DFT results

Ag₂S (Cmcm), (010) face
functional: r²SCAN+rVV10
ionization potential (IP): 6.14 eV

LuO(OH) (P2₁/m), (001) face
functional: r2SCAN meta-GGA
ionization potential (IP): 4.56 eV

Y3InS6 (Pnnm), (100) surface
functional: r2SCAN meta-GGA
ionization potential (IP): 5.97 eV

SrTiTeO₆ (P312), (21̄1̄2) face
functional: r2SCAN meta-GGA
ionization potential (IP): 6.96 eV

Sb₂Te₂S (R3̄m), (0001) face
functional: r²SCAN+D4
ionization potential (IP): 5.00 eV

KVTeO₆ (P3̄1c), (0001) face
functional: r2SCAN meta-GGA
ionization potential (IP): 5.66 eV

CdIn₂Se₄ (P4̄2m), (001) face
functional: r²SCAN+rVV10
ionization potential (IP): 5.18 eV

BaZnSiO4 (P63), (10-10) surface
functional: r²SCAN+rVV10
ionization potential (IP): 6.11 eV

ZnAl₂GeN₄ (Pmn2₁), (010) face
functional: r2SCAN meta-GGA
ionization potential (IP): 5.47 eV

ordered Ga₀.₅Al₁.₅O₃ (P1̄), (001) face
functional: r2SCAN meta-GGA
ionization potential (IP): 7.19 eV

ordered Ba₀.₅Sr₀.₅O (R3̄m), (101̄4) face
functional: r2SCAN meta-GGA
ionization potential (IP): 3.50 eV

Cs₃PdF₅ (P4/mbm), (100) face
functional: r²SCAN+rVV10
ionization potential (IP): 5.06 eV